DFT results

We ran RPA@r2SCAN on La2Cr2C3 (lanthanum chromium carbide) [C2/m] and found that its ΔEf is -0.19 eV/atom. When the Fe-Co-Ni compound FeCo3Ni4 [Immm] is calculated with PET-OMat-S (machine-learned potential), the ΔEf is -0.01 eV/atom. When SrMg3Ge8O20 [Pm] is calculated with GGA-PBEsol, the ΔEf is -2.06 eV/atom. When Mg5B3O9F [Cm] is calculated with r²SCAN, the ΔEf is -2.97 eV/atom. When HfRh4Ag2Si (hafnium rhodium silver silicide) [P4/mmm] is calculated with rMS-RPBEl (remark: doubtful: it includes the strain energy of another functional's geometry), the ΔEf is -0.40 eV/atom. We ran RPA@r2SCAN on TiTaCr4 [F-43m] and found that its ΔEf is -0.13 eV/atom. When MgIn2Se4 (magnesium indium selenide) [P-42m] is calculated with LDA, the ΔEf is -0.73 eV/atom. We ran HSE on NaLuRhSb (sodium lutetium rhodium antimonide) [P-42m] (remark: doubtful: it includes the strain energy of another functional's geometry) and found that its ΔEf is -0.57 eV/atom. When Na2SiSe3 [Cmc21] is calculated with r²SCAN, the ΔEf is -0.98 eV/atom. We ran LDA on Mn2CoSi (manganese cobalt silicide) [I4/mmm] and found that its ΔEf is -0.36 eV/atom. When MgHf3C (magnesium hafnium carbide) [Pm-3m] is calculated with r²SCAN, the ΔEf is -0.40 eV/atom. We ran LDA on AlCo [Pnma] (remark: doubtful: it includes the strain energy of another functional's geometry) and found that its ΔEf is -0.38 eV/atom. When AlCo (B2, Pm-3m) is measured, the formation enthalpy is -108.4 kJ/mol. We ran r²SCAN on CoRh2Se2O2 [Imma] and found that its ΔEf is -0.49 eV/atom. When Hf3ZrCN2 [R3m] is calculated with r²SCAN (remark: doubtful: it includes the strain energy of another functional's geometry), the ΔEf is -1.46 eV/atom. When TaMoAsSb [Imm2] is calculated with optPBE-vdW, the ΔEf is 0.01 eV/atom. When Sn2Cd2S3Se [P4/mmm] is calculated with GGA-PBEsol, the ΔEf is -0.45 eV/atom. When V2Pt2S6TeSe [Cm] is calculated with GGA-PBEsol, the ΔEf is -0.58 eV/atom. We ran PET-MAD-S 1.6 (machine-learned potential) on TaRh2Al [P4/mmm] and found that its ΔEf is -0.82 eV/atom. When the Co-Ni compound CoNi [Pm-3m] is calculated with AM05 (remark: doubtful: it includes the strain energy of another functional's geometry), the ΔEf is 0.17 eV/atom. When Si20H46N2O2Zn2 [P-1] is calculated with LDA (remark: doubtful: it includes the strain energy of another functional's geometry), the ΔEf is -0.15 eV/atom. When HfCr3C2N2 [R-3m] is calculated with PET-OMat-S (machine-learned potential) (remark: not the ground state), the ΔEf is -0.35 eV/atom. When Ba5Hf4Se13 [I4/mmm] is calculated with GGA-PBEsol, the ΔEf is -1.65 eV/atom. We ran MS1 on RbSnTe2 (rubidium tin telluride) [I4/mcm] (remark: doubtful: it includes the strain energy of another functional's geometry) and found that its ΔEf is -0.58 eV/atom. When TiHf2S6 (titanium hafnium sulfide) [P-31m] is calculated with LDA (remark: doubtful: it includes the strain energy of another functional's geometry), the ΔEf is -1.60 eV/atom. When BaSrYFeO6 [F-43m] is calculated with r²SCAN, the ΔEf is -2.75 eV/atom. When Sc5Pb4 [C2/m] is calculated with GGA-PBEsol, the ΔEf is -0.44 eV/atom. We ran HSE on BaSrRhH5 [Imm2] and found that its ΔEf is -0.66 eV/atom. We ran PET-OMat-S (machine-learned potential) on the Cr-Ni compound Cr7Ni [Im-3m] and found that its ΔEf is 0.09 eV/atom. We ran LDA on Mo2Ga2C (molybdenum gallium carbide) [P63/mmc] (remark: doubtful: it includes the strain energy of another functional's geometry) and found that its ΔEf is -0.20 eV/atom. When BaSeP2O8 [C2/m] is calculated with r²SCAN, the ΔEf is -2.18 eV/atom. We ran r²SCAN on PbBi3Fe3TiO12 [R3] and found that its ΔEf is -1.70 eV/atom. When the Mn-Co-Pt compound MnCo2Pt9 [P4/mmm] is calculated with optB88-vdW (remark: doubtful: it includes the strain energy of another functional's geometry), the ΔEf is -0.12 eV/atom.